[rev-vdW-DF2] W(OH)F4(ads) → WF4(ads) + OH(ads) on W(110): W-O bond length in the transition state (breaking bond) = 2.76 angstrom, rigid-slab imaginary frequency at the first-order saddle point, given as a positive number = 26 1/cm, q_Bader(ads) at the TS = -1.56 e, zero-point energy correction to the forward activation energy = 0.00 eV
[PBEsol on r²SCAN+rVV10 geometries] polar o-phase (Pca21) HfO2 (111) film with 3 layers of metal ions and vacuum on both sides, c-axis polarization, 45 Å² cell, 4 H2O added to each surface, 1 H⁺ relocated from the positively poled to the negatively poled surface (remark: not checked against measurements; some molecules are loosely bound and turn easily; sensitive to the arrangement of H): electron potential energy in vacuum outside the positive polar surface minus that outside the negative one = 0.83 eV
[rev-vdW-DF2] CH2NH* on Si-terminated Mo5Si3(110): smallest bond length between C of the adsorbate and Si of the surface = 1.95 angstrom, smallest bond length between N of the adsorbate and Mo of the surface = 2.13 angstrom, intra-adsorbate C–H bond length = 1.11 angstrom, intra-adsorbate C–N bond length = 1.47 angstrom, intra-adsorbate N–H bond length = 1.02 angstrom
[rev-vdW-DF2] CH3C(C)C(C)CH3* on Ru(10-11): net QTAIM charge on the adsorbate = -1.04 e, Δφ on adsorption at 0.93 nm² per adsorbate = -0.89 eV, harmonic ν_max of the adsorbate = 3029 1/cm
[r²SCAN+rVV10] amorphous SiO2 surface with an OH density of 4.1 nm⁻², reaction [C2H3O2]* + WCl5 → Cl* + [C2H3O2]WCl4 at a full inhibitor layer of acetic acid (bound by AcOH + OH* → C2H3O2* + H2O; 3.4 per nm²), 1.45 nm² surface unit cell (remark: an unconfirmed saddle; one patch of a glass that a learned potential made; the slab has a lower form): Bader net atomic charge of the reacting Si at the saddle point = 3.28 e, Bader net atomic charge of the reacting O at the saddle point = -1.34 e, Bader net atomic charge of the reacting W at the saddle point = 2.37 e, Bader net atomic charge of the reacting Cl at the saddle point = -0.61 e
[transition-state theory on r²SCAN-D4//PBE0-D3(BJ)] gas-phase reaction ZrBr4 + NH3 → ZrBr3(NH2) + HBr (remark: not checked against measurements; the saddle lies below the separated products; the barrier from the reactants' complex may be much higher): log10 of the reaction frequency per molecule (s⁻¹) in 100 Pa of co-reactant at 200 °C = -4.4, log10 of the reaction frequency per molecule (s⁻¹) in 100 Pa of co-reactant at 300 °C = -3.0, log10 of the reaction frequency per molecule (s⁻¹) in 100 Pa of co-reactant at 400 °C = -2.0
[ωB97M-V/SMD//B3LYP-D4] attack of H3PO4 in water that splits the Ga–O bond of the anionic gallium silicate model cluster [Ga(OH)3–OSi(OH)3]⁻, 3 extra explicit H2O, [etchant] = 1 M, incoming ligand coordinates to the metal first (remark: this method missed its lab check; the metal has fewer neighbors than in many solids, so may react far more easily than its film; the metal may hold too few waters; ωB97M-V's barriers on metals are below measured ones; forms with a further bridge, which can be much lower, were left out): gas-phase electronic term ΔE‡_gas of the Gibbs energy of activation at 25 °C = 143.1 kJ mol⁻¹, continuum solvation component of the Gibbs free energy barrier at 25 °C = -104.0 kJ mol⁻¹, contribution of the zero-point energy change to the free energy of activation at 25 °C = -9.1 kJ mol⁻¹, thermal enthalpy term ΔH‡_therm of the Gibbs energy of activation at 25 °C = -0.6 kJ mol⁻¹, −TΔS contribution to ΔG‡ at 25 °C = 1.6 kJ mol⁻¹
[ωB97M-V//r²SCAN+rVV10] periodic bulk crystal of TiO2 [P42/mnm], etch reaction TiO2(s) + 4 HCOOH(g) → Ti(HCOO)4(g) + 2 H2O(g) (remark: only r2SCAN+rVV10 has a lab check's verdict): energy of the overall reaction per atom removed = 0.99 eV